Simulation summary

## bcc Mo, vacancy paired with a vanadium substitutional, in the lowest form on its migration path
DFT-r2SCAN results
remark: a rival form or path lies close; the same calculation in PBEsol missed its lab check
trace of the relaxation volume tensor: -7.9 Å^3

## amorphous SiO2 surface with an OH density of 4.1 nm⁻², AlCl3 adsorbed, 1.45 nm² cell, gas at 10 Pa
transition-state theory on HSE06-D3(BJ)//r2SCAN+rVV10 results
remark: not checked against measurements; one patch of a glass that a learned potential made; the reference surface relaxed to a lower form; the slab has a lower form
log10 of the equilibrium fractional coverage of the molecular (non-dissociated) precursor state at 250 °C, ignoring its reactions: 0.0

## amorphous InGaZnO4 of low density (5.53 g/cm³), Ga atom (with a share of the trapped electrons; neighbours O at 1.88, 1.93 and 1.95 Å; nearest metal Zn at 2.55 Å; 1.63 Å from the defect) at an O vacancy (charge 0; the missing O was bonded to 1 In, 1 Ga and 2 Zn; nearest metals Ga at 1.6 Å, Zn at 1.8 Å, In at 2.2 Å, Zn at 2.6 Å and Ga at 3.5 Å)
HSE06 on r2SCAN geometries results
remark: such values missed their lab check; a learned potential made the glass
⁷¹Ga quadrupole coupling constant (C_Q): -26.5 MHz
η_Q: 0.68

## amorphous HfO2 surface with an OH density of 6.7 nm⁻², methoxo(methyl)bis(methylcyclopentadienyl)hafnium adsorbed on a full inhibitor layer of acetylacetone (enol) (bound by Hacac + OH* → C5H7O2* + H2O; 3.3 per nm²), less one molecule per cell,, 1.19 nm² cell, gas at 10 Pa
transition-state theory on r2SCAN+rVV10 results
remark: not checked against measurements; one patch of a glass that a learned potential made; with estimated vibrations
log10 of the equilibrium fractional coverage of the molecular (non-dissociated) precursor state at 250 °C, ignoring its reactions: -7.5

## reaction Ru(CH2CHCHCH2)(PhEt)* → Ru(PhEt)* + CH2CHCHCH2* on Ru(10-11), PhEt: ethylbenzene
RPBE//rev-vdW-DF2 results
remark: the barrier may be far too high, as the path may not begin at the reactant's lowest pose; the saddle is mainly another motion than the bond's breaking
activation energy from the adsorbed reactant: 0.57 eV
apparent activation energy relative to the gas-phase reactant: -1.39 eV

## bare Si(100), with buckled dimers (p(2×2)), Si atom (in CH3Cl2Si; bonded to C and 2 Cl, and to Si of the surface) of reacted SiMeCl3 (split into CH3Cl2Si (on Si) and Cl (on Si)), coverage 0.85 per nm²
r2SCAN ΔSCF on r2SCAN+rVV10 geometries results
remark: its lab check passed, but had no case like this; other products may be lower
Si 2p3/2 core-level binding energy (CLBE, from the surface's pre-adsorption vacuum level, aligned to one measured peak): 106.64 eV
ΔE_B(Si 2p3/2) relative to the substrate line: 2.39 eV
initial-state contribution to the Si 2p3/2 core-level shift relative to the substrate peak: 1.40 eV
final-state contribution to the Si 2p3/2 core-level shift relative to the substrate peak: 0.99 eV

## CH3CH2CH2CH(a) → CH3CH2CH2C(a) + H(a) on the Al-terminated (100) face of RuAl
harmonic transition-state theory on r2SCAN+rVV10//rev-vdW-DF2 results
remark: the same calculation in rev-vdW-DF2 missed its lab check on barriers
base-10 logarithm of the forward reaction rate constant in s⁻¹ at 200 °C: -0.5
base-10 logarithm of the forward reaction rate constant in s⁻¹ at 300 °C: 1.9
base-10 logarithm of the forward reaction rate constant in s⁻¹ at 400 °C: 3.5
log10 of the reverse rate coefficient in s⁻¹ per surface site at 300 °C, for unit coverages of the reacting species: 7.8

## rhodium cluster containing 2 atoms, supported on aluminum(111), lowest form found, including any reaction with the surface
r2SCAN+rVV10 results
remark: this method missed its lab check; it reacts with the surface, and a lower structure may well be missing
binding energy per atom relative to isolated adatoms (positive = bound): 0.10 eV
energy per atom above the bulk-metal reference: 0.15 eV
E_b/n relative to isolated gas-phase atoms (positive = bound): 5.63 eV

## reaction AlH3(N(CH3)3)(g) + IrF6(g) → Ir(s) + AlF3(g) + N(CH3)3(g) + 3 HF(g)
ωB97M(2) with measured sublimation enthalpies results
remark: the same calculation in ωB97M-V missed its lab check
ΔH_r at 298 K: -10.71 eV